Computed values

BaU₂Te₆ (space group Immm)
functional: DFT-PBE
energy of formation: -0.84 eV per atom

MnFeAs (space group Pnma)
functional: DFT-r2SCAN
density: 7.21 g/cm³
energy above competing phases: 81 meV/atom
cohesive energy: 3.80 eV/atom
states at Fermi level: 0.39 per eV per atom

HoNiBC (space group P4/nmm)
functional: DFT-PBE
energy of formation: -0.54 eV per atom

Sr₃LaCo₂Fe₂O₁₂ (space group R3)
functional: r2SCAN+U
volume: 11.3 Å³ per atom